formula	symmetry	system	functional	remark	result
the reaction SiHF3* → SiF3* + H* on Mo(110)	-	-	rev-vdW-DF2	this method missed its lab check; it probably has a faster way to split; no saddle, as the path falls straight to the products	barrier along the proposed path, relative to the adsorbed reactant 0.00 eV; E_max of the proposed path vs. gas-phase reactant -0.22 eV
gas-phase dissociative electron attachment e⁻ + Zr(NMe2)(OH) → Zr(OH) + NMe2⁻	-	-	CCSD(T)//ωB97X-D3(BJ)	not checked against measurements; a ground state's spin is unsure	0 K thermochemical threshold energy 3.22 eV
protonolysis channel of the gas-phase TiCl4 + CH3CH(CH3)OH reaction leading to Ti(CH3CH(CH3)O)Cl3 + HCl	-	-	CCSD(T)//ωB97X-D3(BJ)	the same calculation in ωB97M-V missed its lab check on activation energies; its basis overbinds saddles with such heavy atoms, so the barrier is probably too low	H(TS) − H(separated reactants) at 298 K on the singlet (S = 0) surface 11.9 kJ mol⁻¹
In-Ga-Zn oxide (amorphous, 1:3:6 metal atomic ratio)	-	O atom (bonded to 4 Zn; 3.52 Å from the defect) at interstitial H (charge -1; as a hydroxyl; nearest metals Zn at 2.4 Å, Zn at 2.5 Å, Zn at 2.6 Å, Ga at 2.6 Å and Zn at 3.0 Å)	DFT-r2SCAN	not checked against measurements; a learned potential made the glass; metals trap two of the electrons, and in HSE06 such forms are almost never as stable as charge +1; includes a lasting rearrangement of the glass; without the cell's charged background, about 0.2 eV higher per unit of positive charge; with the core hole its sign may differ	ΔE_B(O 1s, initial state) with respect to the pristine-film O average 0.08 eV; initial-state ΔBE(O 1s) vs. the same atom without the defect -0.42 eV
In-Ga-Zn oxide (amorphous, 2:1:1 metal atomic ratio)	-	O atom (bonded to 1 In, 1 Ga and 1 Zn; to 2 In and 1 Ga without the defect; 2.13 Å from the defect) at an O vacancy (charge +2; the missing O was bonded to 2 Ga and 1 Zn; nearest metals Zn at 2.0 Å, Ga at 2.2 Å, Ga at 2.3 Å, Ga at 2.5 Å and Ga at 3.3 Å)	HSE06 on r2SCAN geometries	such values missed their lab check; a learned potential made the glass	NQCC C_Q for ¹⁷O 3.68 MHz
reaction Ta((CH3)3CN)(N(CH3)2)3* → Ta((CH3)3CN)(CH3NCH2)(N(CH3)2)2* + H* on Si-terminated TaSi2(10-12)	-	-	harmonic transition-state theory on RPBE//rev-vdW-DF2	-	common logarithm of the rate constant of the back reaction in s⁻¹ per site, at 300 °C and unit coverages -1.6; reactive sticking coefficient at 300 °C (log10) -25.6
the gas-phase dissociation ReBr5⁺ → ReBr4⁺ + Br	-	-	ωB97M-V//ωB97X-D3(BJ)	not checked against measurements; far from the other functionals	E_diss at 0 K 0.67 eV
SiI2CH2CHCH2 adsorbed on Ni/Si-terminated NiSi(010) (axes b < a < c)	-	-	rev-vdW-DF2	-	d_min(C–Si), adsorbate C to surface Si 1.94 angstrom; nearest-neighbour distance from adsorbate Si to surface Si 2.32 angstrom; d_min(I–Ni), adsorbate I to surface Ni 2.67 angstrom; longest carbon-carbon bond length in the adsorbate 1.54 angstrom; intra-adsorbate C–Si bond length 1.89 angstrom; length of the longest Si-I bond within the adsorbed species 2.56 angstrom
Au	-	interstitial F (F_i), in the energetically most favorable arrangement on its migration route	RPBE	the same calculation in PBEsol missed its lab check	trace of the relaxation volume tensor 21.2 Å3
hydroxylated m-ZrO2(-111) slab carrying 4.5 bridging OH per nm²	-	reaction O-H* + Hf(MeCp)2Me2 → O-Hf(MeCp)2Me* + CH4 (Hf(MeCp)2Me2 = dimethylbis(methylcyclopentadienyl)hafnium), surface cell area 1.33 nm²	ωB97M-V//r2SCAN+rVV10	not checked against measurements	reaction energy before product desorption, relative to the separated reactants -2.66 eV; net reaction energy with reactants and products at infinite separation -2.57 eV; E_des of the gaseous product 0.09 eV
a free-standing (110) film of 3 cation layers cut from α-PbO2-type (Pbcn) TiO2	-	indexed on a 4.5 × 5.5 × 4.9 Å cell, bare	LDA on r2SCAN+rVV10 geometries	not checked against measurements; these methods wrongly put other TiO2 phases below rutile	E − E_bulk(rutile, P42/mnm) 386.6 meV per cation; energy of the bulk counterpart above bulk rutile (P42/mnm) -28.2 meV per cation
A-La2O3	-	N-on-O substitution (NO), charge 0, spin 1/2, on the O site with 6 La at a mean 2.73 Å, about D3d symmetry, nucleus: N with 6 La at 2.76 to 2.77 Å and 6 O at 3.14 to 3.15 Å, part of the defect and with the most spin	PBEsol on HSE06 geometries	-	isotropic part of the nitrogen-14 hyperfine tensor 12.5 MHz; nitrogen-14 anisotropic hyperfine parameter (A∥ − a)/2 32.9 MHz; quadrupolar coupling constant C_Q for nitrogen-14 5.88 MHz; spin-up minus spin-down electron count in the atom's Voronoi cell 0.841 electrons
reactant complex of the gas-phase reaction HfCp2Cl2 + Si(OH)3(Si(OH)3) → Hf(Si(OH)3)Cp2Cl + SiCl(OH)3	-	singlet; second reactant: a molecular model of an oxygen vacancy, which is an Si-Si bond; surface modeled: silica	ωB97X-D3(BJ)	-	d(Hf–Cl) for the bond broken by the reaction 2.62 angstrom; MBO(Hf–Cl) for the bond broken during the reaction 0.63; Si–Si distance (breaking bond) 2.32 angstrom; bond order (Mayer) of the cleaving Si–Si bond 0.89; r(Hf–Si) for the bond made in the reaction 3.72 angstrom; Mayer bond order of the Hf–Si bond formed in the reaction 0.00
W (110), bare	-	methoxo(methyl)bis(methylcyclopentadienyl)hafnium adsorbed on a full inhibitor layer of (dimethylamino)trimethylsilane (bound by SiMe3(NMe2) → SiC5H14N* + ½ H2; 2.0 per nm²), less one molecule per cell,, surface cell area 1.48 nm²	transition-state theory on rev-vdW-DF2//r2SCAN+rVV10	not checked against measurements; with estimated vibrations	Arrhenius desorption activation energy of the intact molecule at 250 °C 1.77 eV; log10 of the rate coefficient for molecular desorption in s⁻¹ at 150 °C 1.0; log10 of the rate coefficient for molecular desorption in s⁻¹ at 250 °C 5.1; log10 of the rate coefficient for molecular desorption in s⁻¹ at 350 °C 7.8
Si	-	substitutional B atom paired with interstitial Cr (B_Si–Cr_i), ground-state structure at each charge state q	DFT-r2SCAN	-	relaxation volume in charge state 0 -9.6 Å3; dE_f/dε for biaxial strain in the (001) plane, tension positive, q = 0 74 meV/%; strain derivative of the defect formation energy for uniaxial stress along [110] (tensile strain positive), charge state 0, minimum over defect orientations 25 meV/%; rate of change of the formation energy with uniaxial-stress tensile strain along [110], q = 0, highest value over orientations 44 meV/%
Cu(hfac)2 adsorbed on Al-terminated θ-CuAl2(001) precovered with 3.8 CH3 per nm²	-	1.83 nm² cell, hfac: hexafluoroacetylacetonate	rev-vdW-DF2	this method missed its lab check on clean surfaces; the surface itself rearranges; it may split as it lands; the search may have missed a lower arrangement of the layer; it binds differently on the clean surface	E_ads − E_ads(clean surface), positive if weaker 0.47 eV
amorphous In-Zn-O with In:Zn = 1:3	-	O atom (bonded to 3 In and 2 Zn; to 2 In and 2 Zn without the defect; 3.94 Å from the defect) at interstitial H (charge +1; as a hydroxyl; nearest metals Zn at 2.3 Å, In at 2.5 Å, Zn at 2.7 Å, Zn at 2.7 Å and Zn at 2.8 Å)	DFT-r2SCAN	not checked against measurements; a learned potential made the glass; includes a lasting rearrangement of the glass; without the cell's charged background, about 0.2 eV higher per unit of positive charge; with the core hole its sign may differ	ΔE_B(O 1s, initial state) with respect to the pristine-film O average -0.12 eV; initial-state ΔBE(O 1s) vs. the same atom without the defect -0.12 eV
ZnO	-	In-on-Zn substitution paired with a Zn vacancy defect (InZn–VZn), charge +1, spin 1, about Cs symmetry, nucleus: Zn with 4 O at 1.93 to 2.02 Å, 2.02 Å from the atom with the most spin, mean of 2 alike	DFT-HSE06	the isotropic part lacks core polarization	⁶⁷Zn Fermi contact parameter a -8.90 MHz; ⁶⁷Zn anisotropic hyperfine constant b (A∥ = a + 2b) 1.08 MHz
unsupported (-101) nanosheet comprising 8 cationic layers of m-HfO2 (P21/c)	-	adsorbate: O as peroxide, atoms added per face per cell: 1, cell area: 35 Å²	HSE06 on r2SCAN+rVV10 geometries	not checked against measurements; the k-mesh can miss a band edge	mean electron affinity χ of the two faces, referenced to the bulk conduction band minimum 3.52 eV
amorphous WO3 with 4.1 OH per nm² (a model of tungsten's native oxide)	-	reaction O-H* + RuCp2 → O-Ru(C5H5)* + CpH (RuCp2 = bis(cyclopentadienyl)ruthenium), 1.46 nm² cell	HSE06-D3(BJ)//r2SCAN+rVV10	not checked against measurements; one patch of a glass that a learned potential made	reaction energy before product desorption, relative to the separated reactants 0.02 eV
α-quartz SiO2	-	Al-on-Si substitution paired with a F-on-O substitution (AlSi–FO), charge -1, spin 1/2, about C1 symmetry, nucleus: O with 2 Si at 1.61 to 1.65 Å, 1.65 Å from the atom with the most spin	DFT-HSE06	this charge is never the stable one	oxygen-17 hyperfine interaction tensor eigenvalue closest to zero -65.3 MHz; oxygen-17 hyperfine interaction tensor eigenvalue with the middle absolute value -67.0 MHz; oxygen-17 hyperfine interaction tensor eigenvalue farthest from zero -117 MHz; core-polarisation term of the isotropic ¹⁷O HFCC 12.4 MHz
O interstitial defect in amorphous InGaZnO4, cooling rate = 3 K/ps	-	at a site where it rests at charge 0 as a peroxide ion, with O bonded to Ga at 1.89 Å, In at 2.19 Å, and O bonded to Zn at 1.96 Å, In at 2.25 Å, Ga at 2.33 Å	DFT-r2SCAN	a learned potential made the glass; not checked against measurements, and a related check on crystals missed; a single hole may be bound too weakly; one site in one model	acceptor level (0/-1) below E_c 0.84 eV; double acceptor level (-1/-2) below E_c 1.17 eV; acceptor ionization energy (0/-1) 0.68 eV; double acceptor level (-1/-2) above E_v 0.35 eV
the gas-phase protolysis TiF4 + (CH3)3CNH2 → Ti((CH3)3CNH)F3 + HF	-	-	transition-state theory with Eckart tunneling on PBE0-D3(BJ)//ωB97X-D3(BJ)	the same calculation in ωB97M-V missed its lab check on rates	log₁₀[k_∞(100 °C)/(cm³ molec⁻¹ s⁻¹)] -22.7; log₁₀[k_∞(200 °C)/(cm³ molec⁻¹ s⁻¹)] -21.0; log₁₀[k_∞(300 °C)/(cm³ molec⁻¹ s⁻¹)] -19.9; log₁₀[k_∞(400 °C)/(cm³ molec⁻¹ s⁻¹)] -19.0
H at a subsurface interstitial site of Ir(111)	-	most favorable subsurface site in the 2.15–4.3 Å depth range for the most weakly adsorbed atom at a coverage of 10.3 H atoms per nm² (6 per supercell), the rest left on the surface	rev-vdW-DF2	-	largest H-induced displacement of a host atom (all H atoms in the cell combined) 0.07 angstrom; H-induced host strain energy (supercell total for all H atoms) 0.26 eV
bare (111)-oriented nickel surface	-	ordered monolayer of the thiol C2H6S (R-SH → RS* + ½ H2, R = ethyl)	BEEF-vdW on rev-vdW-DF2 geometries	not checked against measurements; a small difference, which magnifies errors	reaction energy ΔE_r per molecule inserted into the monolayer (from 3.85 to 4.81 molecules/nm², negative if downhill) -1.1 eV; reaction energy ΔE_r per molecule inserted into the monolayer (from 4.81 to 5.50 molecules/nm², negative if downhill) -1.7 eV
rutile TiO2 with 1 Pb for Ti and 2 F for O in 8 formula units	-	lowest arrangement found, stress-free, space group Imm2, the ideal rutile cell's axes a ≤ b	DFT (LDA)	not checked against measurements	lattice parameter a 4.917 angstrom; length of lattice vector b 4.917 angstrom; lattice parameter c 2.957 angstrom; formula-unit volume 35.22 Å3; largest departure of a unit-cell angle from 90° 9.8 deg
clean Si(001)-2×1 having a lone phosphorus atom in the subsurface position just under the site	-	reaction SiH3CH3(g) → SiH2CH3* + H* (dissociative adsorption) at the two atoms of one dimer (bare Si and bare Si), 2.36 nm² supercell	HSE06-D3(BJ)//r2SCAN+rVV10	r2SCAN+rVV10 missed its lab check on barriers; its electronic state is in doubt	E_a from the adsorbed state 0.25 eV; transition-state energy relative to the separated reactants -0.43 eV; backward reaction barrier 2.09 eV; E_a,overall (largest energy increase from any state to a later one) 0.25 eV
β-Ga2O3	C2/m, monoclinic	Mg-on-Ga substitution (MgGa), Ga site in a shell of 6 O, mean radius 2.00 Å, charge states +1 and 0 with net moments of 2 μB and 1 μB respectively, the 0 state being metastable	HSE06 + one-dimensional multiphonon theory	the carrier changes its orbital on the way; the host also self-traps holes; from an extrapolated curve; near or past the s-wave limit, so it only shows fast capture; such values missed their lab check badly, and real capture can be far faster	σ_p (direct multiphonon, 300 K, q = 0) 3.2e-16 cm²; σ_p (direct multiphonon, 150 K, q = 0) 1.4e-16 cm²; σ_p (direct multiphonon, 450 K, q = 0) 5.3e-16 cm²; hole trapping coefficient at 300 K via direct multiphonon emission, trap charge state 0 prior to capture 1.9e-09 cm³/s; local Arrhenius activation energy of the cross-section for capturing a hole at charge 0, near 300 K 0.04 eV
reaction P(NH2)2(g) + e⁻ → P(NH2)(g) + NH2⁻(g)	-	-	B2GP-PLYP-D3(BJ)//ωB97X-D3(BJ)	not checked against measurements; a ground state's spin is unsure	0 K thermochemical threshold energy 2.60 eV
TaPd	P4/nmm, tetragonal	r2SCAN-optimized geometry	DFT-r2SCAN	-	Fermi velocity averaged over the Fermi surface 6.01 ×10⁵ m/s
an isolated pair of neutral Cl and Kr atoms	-	lowest electronic state found, head-on collision, by centre-of-mass energy	scalar-relativistic r2SCAN	not checked against measurements	closest-approach distance at 1 eV 2.233 angstrom; closest-approach distance at 3 eV 1.985 angstrom; closest-approach distance at 10 eV 1.668 angstrom; closest-approach distance at 30 eV 1.358 angstrom; closest-approach distance at 100 eV 1.055 angstrom; closest-approach distance at 300 eV 0.779 angstrom
the aqueous cleavage of the Si-H bond of Si(OSiH3)3-H (a cluster model of silicon's native oxide) by water (helped by ethylenediamine)	-	3 further explicit waters, etchant at 1 mol/L, associative path	ωB97M-V/C-PCM//B3LYP-D4	this method missed its lab check	reactant-complex free energy at 25 °C, referenced to the free reactants 33.1 kJ mol⁻¹; Gibbs free energy of the first transition state (Si-O bond formation and H transfer) relative to the separated reactants at 25 °C 57.9 kJ mol⁻¹; ΔG_IM relative to the sum of the isolated reactants (adduct intermediate, T = 25 °C) 31.4 kJ mol⁻¹; G(TS2) − G(separated reactants) for Si–H cleavage with 2 H transfers at 25 °C 66.0 kJ mol⁻¹; ΔG_PC relative to isolated reactants (T = 25 °C) -75.3 kJ mol⁻¹